Relaxed structures from a DFT study of the gas-phase ligand exchange NiH(tmeda)Cl + AlH3 → NiH2(tmeda) + AlH2Cl; tmeda: tetramethylethylenediamine

They can include metastable forms and fragments. Learned potentials proposed many of the starting structures.

A free molecule (6 C, 18 H, 2 N and 1 Ni atoms, singlet), relaxed in ωB97X-D3(BJ):
27
pbc="F F F"
Ni 1.296 0.37 0.663
C -0.745 2.277 0.115
H -0.1 2.991 0.642
H -0.385 2.202 -0.92
H -1.789 2.649 0.109
N -0.652 0.973 0.785
C -1.106 1.099 2.176
H -2.177 1.382 2.224
H -0.957 0.145 2.699
H -0.5 1.86 2.681
C -1.432 -0.058 0.076
H -1.591 -0.893 0.773
H -2.432 0.318 -0.214
C -0.669 -0.545 -1.146
H -0.576 0.271 -1.877
H -1.219 -1.367 -1.646
N 0.693 -0.961 -0.764
C 0.696 -2.293 -0.145
H 0.052 -2.304 0.745
H 0.341 -3.065 -0.857
H 1.717 -2.53 0.179
C 1.581 -0.959 -1.933
H 1.644 0.058 -2.344
H 2.588 -1.258 -1.617
H 1.214 -1.651 -2.717
H 2.709 -0.004 0.626
H 1.799 1.29 1.683

The products' complex (1 Al, 6 C, 1 Cl, 20 H, 2 N and 1 Ni atoms, triplet), relaxed in ωB97X-D3(BJ):
31
pbc="F F F"
Ni -1.144 0.025 0.437
C 0.506 -2.202 -0.665
H -0.281 -2.885 -0.32
H 1.151 -1.993 0.199
H 1.101 -2.696 -1.456
N -0.117 -0.968 -1.165
C -1.064 -1.286 -2.241
H -1.833 -1.966 -1.851
H -1.56 -0.366 -2.574
H -0.55 -1.767 -3.095
C 0.881 0.014 -1.615
H 0.348 0.783 -2.193
H 1.624 -0.453 -2.289
C 1.586 0.657 -0.428
H 2.129 -0.109 0.143
H 2.337 1.387 -0.783
N 0.617 1.297 0.48
C 1.167 1.399 1.84
H 0.428 1.884 2.491
H 2.102 1.991 1.85
H 1.362 0.395 2.241
C 0.225 2.628 -0.003
H 1.09 3.319 0.004
H -0.569 3.025 0.642
H -0.182 2.557 -1.019
Cl -0.141 -2.039 3.038
H -2.166 0.898 -0.384
Al -2.013 -1.122 2.433
H -1.611 0.484 2.159
H -2.141 -1.49 0.798
H -3.283 -1.4 3.326

The products' complex (1 Al, 6 C, 1 Cl, 20 H, 2 N and 1 Ni atoms, triplet), relaxed in ωB97X-V:
31
pbc="F F F"
Ni -1.12 0.01 0.447
C 0.54 -2.189 -0.661
H -0.23 -2.892 -0.313
H 1.189 -1.967 0.199
H 1.141 -2.669 -1.458
N -0.117 -0.967 -1.157
C -1.068 -1.314 -2.222
H -1.821 -2.008 -1.82
H -1.586 -0.406 -2.559
H -0.551 -1.793 -3.077
C 0.859 0.028 -1.634
H 0.3 0.79 -2.2
H 1.592 -0.431 -2.327
C 1.582 0.681 -0.463
H 2.165 -0.075 0.086
H 2.303 1.436 -0.832
N 0.62 1.286 0.479
C 1.202 1.372 1.829
H 0.477 1.844 2.506
H 2.135 1.969 1.824
H 1.415 0.361 2.211
C 0.21 2.627 0.031
H 1.071 3.325 0.047
H -0.582 3.003 0.695
H -0.207 2.578 -0.983
Cl -0.282 -2.101 3.178
H -2.144 0.87 -0.359
Al -2.052 -1.101 2.423
H -1.558 0.481 2.111
H -2.087 -1.461 0.774
H -3.397 -1.288 3.225

The reactants' complex (1 Al, 6 C, 1 Cl, 20 H, 2 N and 1 Ni atoms, triplet), relaxed in ωB97X-D3(BJ):
31
pbc="F F F"
Ni -1.189 0.357 -0.128
C -0.845 -2.543 0.03
H -1.317 -2.386 1.008
H -0.229 -3.461 0.042
H -1.64 -2.648 -0.719
N -0.02 -1.368 -0.309
C 0.549 -1.548 -1.654
H -0.265 -1.638 -2.384
H 1.153 -0.677 -1.937
H 1.177 -2.457 -1.692
C 1.041 -1.173 0.7
H 1.86 -1.899 0.549
H 0.598 -1.369 1.686
C 1.573 0.251 0.648
H 2.423 0.368 1.347
H 1.949 0.474 -0.36
N 0.501 1.215 0.959
C 0.296 1.314 2.414
H 1.207 1.71 2.9
H 0.041 0.336 2.835
H -0.554 1.976 2.616
C 0.837 2.55 0.44
H 0.996 2.501 -0.645
H 1.746 2.949 0.927
H 0 3.234 0.636
Cl -2.476 0.008 1.672
H -0.6 1.212 -1.518
Al -1.969 0.82 -2.47
H -1.485 -0.029 -3.728
H -2.884 2.107 -2.646
H -2.477 -0.186 -1.217
